surface reaction CH3C(CH2)NCH_ads → CH2C(CH2)NCH_ads + H_ads on NiSi(010) terminated by both Ni and Si atoms (axis convention b < a < c) | harmonic transition-state theory on RPBE//rev-vdW-DF2 | 200 °C forward rate constant, log10(k/s⁻¹): 2.4 | 300 °C forward rate constant, log10(k/s⁻¹): 4.2 | 400 °C forward rate constant, log10(k/s⁻¹): 5.5 | 300 °C reverse rate constant per site at unit coverages, log10(k/s⁻¹): 5.9
BN in F-43m, C on B's site next to Mg on B's site, in its lowest form at each charge | DD-r2SCAN (remark: not checked against measurements) | charge-state +1 relaxation volume, Fermi level pinned to the valence band edge: 8.4 Å³ | relaxation volume at charge +1, Fermi level at the bottom of the conduction band: 9.0 Å³ | biaxial strain coefficient of the defect formation energy ((001) plane, tensile positive), lowest value over all orientations, charge state +1, Fermi energy at the valence-band edge: -377 meV/% | biaxial strain coefficient of the defect formation energy ((001) plane, tensile positive), highest value over all orientations, charge state +1, Fermi energy at the valence-band edge: -318 meV/% | strain derivative of the defect formation energy for uniaxial stress along [110] (tensile strain positive), charge state +1, E_F at the VBM, minimum over defect orientations: -197 meV/% | formation energy change per unit tensile strain under [110] uniaxial stress, highest value over orientations, q = +1, E_F at the valence band maximum: -149 meV/%
Ru(0001) with 0.25 ML of O in hcp hollows, (2×2), band of the antisymmetric C-H stretch of CH3 bonded to O (2 modes per cell) at the reacting site after the step MeOH → OMe* + H* (MeOH dissociates at a bond to H), computational cell 1.0 nm² in area | rev-vdW-DF2 (remark: the product may have lower forms) | average bond length for the stretching mode: 1.102 angstrom
zinc-blende GaAs in F-43m, F on As's site, in the growth that favours it most, with chemical potentials relative to the elements of -3.88 eV for F and -0.9 eV for As | r2SCAN with HSE06 band edges (remark: not converged with the cell's size; not checked against measurements) | defect formation energy at the valence band maximum (q = -2): 5.41 eV
the reaction cyclo[C(CH3)(O)CHCCCH]* → CH3C(O)CHCCCH* on Rh(100) | optB88-vdW//rev-vdW-DF2 (remark: not checked against measurements) | energy of reaction with all species adsorbed separately: -0.67 eV
gas-phase ion-pair formation e⁻ + Zr(NMe2)3(OSiH3) → Zr(NMe2)3⁺ + SiH3O⁻ + e⁻ | PBE0-D3(BJ)//ωB97X-D3(BJ) (remark: not checked against measurements) | thermodynamic threshold energy at 0 K: 7.76 eV
amorphous In2O3 (a-In2O3), O atom (bonded to 3 In; 3.75 Å from the defect) at an O vacancy (charge +2; the missing O was bonded to 4 In; nearest metals In at 2.1 Å, In at 2.1 Å, In at 2.6 Å, In at 3.0 Å and In at 3.5 Å) | HSE06 on r2SCAN geometries (remark: such values missed their lab check; a learned potential made the glass) | electric quadrupole coupling constant C_Q of the O-17 nucleus: 5.48 MHz
Al(CH3CH(CH2)CH3)Cl2 adsorbed on Al-terminated D0₂₃-ZrAl3(110) | RPBE//rev-vdW-DF2 (remark: the same calculation in rev-vdW-DF2 missed its lab check on binding energies) | harmonic Gibbs free energy of adsorption at 10 Pa and 200 °C: 0.46 eV | harmonic Gibbs free energy of adsorption at 10 Pa and 300 °C: 0.74 eV | harmonic Gibbs free energy of adsorption at 10 Pa and 400 °C: 1.02 eV